First-principles data

Task: estimate the r2SCAN result for InGaZnO4 (space group R3m) doped with 1.4×10²¹ cm⁻³ Al on 11.1% of the Zn sites (crystal with Ga and Zn in separate layers, periodic array of neutral dopants, at the undoped r2SCAN lattice, no spin-orbit coupling) (remark: not checked against measurements).
Answer: calculated host bandgap before doping 1.749 eV